Formula	Functional	Remark	Result
cubic Ni3Ge(100) deposited on cubic SrTiO3(100)	r2SCAN+rVV10 with HSE06 band edges	this method failed a lab check: a barrier's change between two metals on one substrate	n-type SBH 0.432 eV; p-type SBH 2.90 eV
monoclinic Pb2O3(100) deposited on trigonal BaMg2Sb2(10-11)	r2SCAN+rVV10	-	work of separation (WoS) 0.896 J/m²; shortest nearest-neighbor distance across the interface 1.93 Å; interface dipole potential 0.363 eV
a-Ca0.9Al0.1O1.05/GaN stack	r2SCAN with hybrid band edges	a learned potential made the glass	hole injection barrier 0.879 eV
P43212 ZnP2(001) on R-3m GaGeTe(0001)	r2SCAN+rVV10	-	work of separation (WoS) 0.275 J/m²; shortest nearest-neighbor distance across the interface 3.12 Å; interface dipole potential 0.337 eV